HSE predicts that the Ge-Se pair (Ge_Si–Se_Si) in Si (net spin 0 μB at charge +2 and 1 μB at charge +1) has a mass-weighted structural difference ΔQ = (Σ mi ΔR_i²)^½ between charge states +2 and +1 of 0.47 amu^½ Å and a maximum displacement of any atom between the q = +2 and q = +1 geometries of 0.03 Å.

r²SCAN gives the N-Zn pair (N_O–Zn_Ga) in InGaZnO4 (indium gallium zinc oxide) in P2/m, No. 10 (with its cations ordered, on the O site with 2 Ga + 2 Zn neighbours at a mean 2.03 Å, net spin 1 μB at charge -1 and 0 μB at charge -2) (remark: the pair isn't bound at some charges) a mass-weighted structural difference ΔQ = (Σ mi ΔR_i²)^½ between charge states -1 and -2 of 4.39 amu^½ Å and a maximum displacement of any atom between the q = -1 and q = -2 geometries of 0.35 Å.